Computed values

Crystal, Symmetry, System, Theory, m_e* [mₑ]
natisite-type Li2TiGeO5, -, under an applied pressure of 15 GPa, LDA, 1.36
ScInAlN3, "Cm, no. 8", (001) in-plane biaxial strain of -1.2%, PBEsol, 0.45